DFT results

HSE12 run on CuBaP₂O₇ [P-1], K_Ba, substituted fraction x = 1/4 finished: calculated E_LUMO − E_HOMO = 0.508 eV, total magnetic moment per cell = 3 μB, largest single-site spin moment (m_max) = 0.815 μB
HISS run on V₂CaO₆ [C2/m], Cr_V, 25% Cr substitution finished: calculated E_LUMO − E_HOMO = 4.160 eV, total magnetic moment per cell = 1 μB, largest single-site spin moment (m_max) = 0.921 μB
mBJ run on CrMo₂W [F-43m], Sb_Cr, substituted fraction x = 1/8 finished: calculated E_LUMO − E_HOMO = 0.000 eV
hybrid DFT (HSE06) run on In5GaSb6 [P2], neutral Ga-on-In antisite (site 3 of 3), 24-atom cell finished: calculated E_LUMO − E_HOMO = 0.160 eV
r²SCAN0 run on Co₂Rb₅O₄ [P-1], Ir_Co (3-fold site), substituted fraction x = 1/8 finished: calculated E_LUMO − E_HOMO = 3.245 eV, total magnetic moment per cell = 18 μB, largest single-site spin moment (m_max) = 2.528 μB
hybrid DFT (HSE06) run on Ti₂Mg₂SrO₇ [Imm2], neutral Srᵢ, 24-atom simulation cell finished: calculated E_LUMO − E_HOMO = 0.000 eV
DD-RSH-CAM run on HgCdC₄N₄S₄ [I-4], P_S, 12.5% P substitution finished: calculated E_LUMO − E_HOMO = 3.226 eV, total magnetic moment per cell = 1 μB, largest single-site spin moment (m_max) = 0.376 μB
hybrid DFT (HSE06) run on Ca2LaFeO6 [R-3], Co substituting for Fe, 1 in 4 (remark: not the ground state) finished: calculated E_LUMO − E_HOMO = 1.966 eV, total magnetic moment per cell = 11 μB, largest single-site spin moment (m_max) = 2.865 μB